First-principles data

PBEsol on r2SCAN geometries gives dissolved Ti in ZrB2 [P6/mmm] (rich limits set by the pure elements or spontaneous vacancies, ignoring other compounds) (remark: the same calculation in r2SCAN missed its lab check; may not be converged with the cell's size; this route is in doubt) an equilibrium Ea for Zr-vacancy-assisted diffusion from the ground-state site, Zr-rich of 11.63 eV and an activation energy for Zr-vacancy-mediated diffusion at equilibrium under B-rich conditions, referenced to the most stable site of 8.39 eV.
RPBE on r2SCAN geometries gives dissolved In in ZrC [Fm-3m] (rich limits set by the pure elements or spontaneous vacancies, ignoring other compounds) (remark: the same calculation in r2SCAN missed its lab check; this route is in doubt) an equilibrium Ea for Zr-vacancy-assisted diffusion from the ground-state site, Zr-rich of 9.02 eV and an activation energy for Zr-vacancy-mediated diffusion at equilibrium under C-rich conditions, referenced to the most stable site of 7.90 eV.